Simulation summary

Formula, Case, Theory, Remark, ¹¹⁵In quadrupolar coupling constant C_Q [MHz], Asymmetry ηQ of the quadrupole coupling tensor
amorphous In-Ga mixed oxide with a molar In-to-Ga ratio of 2:1, "In atom (bonded to 5 O; to 6 O without the defect; 2.87 Å from the defect) at interstitial H (charge -1; as a hydroxyl; nearest metals In at 2.6 Å, In at 2.6 Å, In at 2.6 Å, Ga at 2.8 Å and In at 2.9 Å)", r2SCAN meta-GGA, "such values missed their lab check, which had only other elements; a learned potential made the glass; it may ionize in a larger cell; metals trap two of the electrons, and in HSE06 such forms are almost never as stable as charge +1", 240, 0.25